r²SCAN+rVV10 run on free-standing ZrO2 slab (parent phase: polar orthorhombic Pca21, orientation: (100), cation layers: 6), polar axis c, with 1 × (O replaced by 2 F) on each face per 26 Å² cell (remark: not checked against measurements) finished: average net cation charge from Bader analysis in cation layer 1 from the surface, mean of both surfaces = 2.69 e, average net cation charge from Bader analysis in cation layer 2 from the surface, mean of both surfaces = 2.68 e, average net cation charge from Bader analysis in cation layer 3 from the surface, mean of both surfaces = 2.68 e
r²SCAN+rVV10 run on vacuum-separated Hf0.5Zr0.5O2 (100) slab containing 6 cation planes and constructed from the antipolar orthorhombic structure (space group Pbca), indexed on a 10.0 × 5.2 × 5.1 Å cell, Hf and Zr in alternate planes, 2×1 cell, bare (remark: not checked against measurements) finished: average net cation charge from Bader analysis in cation layer 1 from the surface, mean of both surfaces = 2.58 e, average net cation charge from Bader analysis in cation layer 2 from the surface, mean of both surfaces = 2.66 e, average net cation charge from Bader analysis in cation layer 3 from the surface, mean of both surfaces = 2.66 e
r²SCAN+rVV10 run on substrate-free HfO2 film 8 cation layers thick, cut parallel to the (110) plane of the monoclinic P21/c crystal, with 3 NH3 taken up on each face per 38 Å² cell (remark: not checked against measurements) finished: average net cation charge from Bader analysis in cation layer 1 from the surface, mean of both surfaces = 2.61 e, average net cation charge from Bader analysis in cation layer 2 from the surface, mean of both surfaces = 2.64 e, average net cation charge from Bader analysis in cation layer 3 from the surface, mean of both surfaces = 2.65 e, average net cation charge from Bader analysis in cation layer 4 from the surface, mean of both surfaces = 2.65 e
r²SCAN+rVV10 run on freestanding anatase (I41/amd) TiO2 (101) slab with 4 cation layers, 2×1 cell, with 2 HCl taken up on each face per 39 Å² cell (remark: not checked against measurements) finished: average net cation charge from Bader analysis in cation layer 1 from the surface, mean of both surfaces = 2.34 e, average net cation charge from Bader analysis in cation layer 2 from the surface, mean of both surfaces = 2.36 e
r²SCAN+rVV10 run on free-standing θ-Al2O3(010) slab (C2/m) with 9 cation layers, indexed on a 11.8 × 2.9 × 5.6 Å cell, bare (remark: not checked against measurements) finished: average net cation charge from Bader analysis in cation layer 1 from the surface, mean of both surfaces = 2.48 e, average net cation charge from Bader analysis in cation layer 2 from the surface, mean of both surfaces = 2.49 e, average net cation charge from Bader analysis in cation layer 3 from the surface, mean of both surfaces = 2.50 e, average net cation charge from Bader analysis in cation layer 4 from the surface, mean of both surfaces = 2.50 e, average net cation charge from Bader analysis in cation layer 5 from the surface, mean of both surfaces = 2.50 e